First-principles data

r2SCAN meta-GGA predicts that Zn<sub>15</sub>PtO<sub>12</sub>S<sub>4</sub> (Cm, no. 8) has a density of 5.72 g/cm³, an energy above competing phases of 133 meV/atom and a cohesive energy of 3.59 eV/atom.

r2SCAN meta-GGA predicts that Pr24Mg7Ti (P4/mmm) has a density of 5.76 g/cm³, an energy above competing phases of 61 meV/atom and a states at Fermi level of 1.17 per eV per atom.

r2SCAN meta-GGA predicts that Pd8N (Fm-3m) has a density of 11.23 g/cm³, a cohesive energy of 4.04 eV/atom and a states at Fermi level of 0.968 per eV per atom.

r2SCAN meta-GGA predicts that MnPd<sub>6</sub>Bi (Fm-3m, no. 225) has a density of 11.62 g/cm³ and a cohesive energy of 4.06 eV/atom.

r2SCAN meta-GGA gives Fe<sub>6</sub>Co (R-3m, no. 166) a density of 8.13 g/cm³, an energy above competing phases of 7 meV/atom, a cohesive energy of 4.74 eV/atom and a states at Fermi level of 0.59 per eV per atom.

HSE06 hybrid DFT gives SmAgZnP2 (P3m1) a density of 6.40 g/cm³ and an energy above competing phases of 34 meV/atom.

r2SCAN+rVV10 gives Cu<sub>2</sub>InAlTe<sub>4</sub> (I-4, no. 82) a density of 5.70 g/cm³, an energy above competing phases of 2 meV/atom and a cohesive energy of 3.45 eV/atom.

r2SCAN+rVV10 predicts that K2MgCl4 (I4/mmm) has a density of 2.18 g/cm³, an energy above competing phases of 14 meV/atom and a cohesive energy of 3.55 eV/atom.

r2SCAN meta-GGA gives Hf3Ge2 (P4/mbm) a density of 12.06 g/cm³, an energy above competing phases of -13 meV/atom, a cohesive energy of 6.13 eV/atom and a states at Fermi level of 0.61 per eV per atom.

r2SCAN meta-GGA gives Li2CuGa2 (R-3m) a density of 5.31 g/cm³, an energy above competing phases of 36 meV/atom, a cohesive energy of 2.82 eV/atom and a states at Fermi level of 0.18 per eV per atom.

r2SCAN+rVV10 gives LiTaO<sub>2</sub> (P6<sub>3</sub>/mmc, no. 194) a density of 9.73 g/cm³, an energy above competing phases of -43 meV/atom and a cohesive energy of 6.55 eV/atom.

r2SCAN+rVV10 predicts that Ba6Sb3O2 (I4/mmm) has a density of 5.22 g/cm³, an energy above competing phases of 56 meV/atom, a cohesive energy of 4.34 eV/atom and a states at Fermi level of 0.57 per eV per atom.

r2SCAN meta-GGA gives Ag<sub>24</sub>P<sub>36</sub>H (C2/m, no. 12) a density of 5.20 g/cm³ and a cohesive energy of 3.17 eV/atom.

r2SCAN meta-GGA predicts that NiPdO<sub>2</sub> (R-3m, no. 166) has a density of 7.67 g/cm³, an energy above competing phases of -20 meV/atom, a cohesive energy of 4.51 eV/atom and a states at Fermi level of 0.39 per eV per atom.

r2SCAN meta-GGA predicts that TiTaSbO6 (Cc) has a density of 6.68 g/cm³, an energy above competing phases of 9 meV/atom and a cohesive energy of 6.27 eV/atom.

r2SCAN meta-GGA gives Y<sub>3</sub>Ge<sub>4</sub> (Cmcm, no. 63) a density of 5.96 g/cm³, an energy above competing phases of 1 meV/atom, a cohesive energy of 4.85 eV/atom and a states at Fermi level of 0.28 per eV per atom.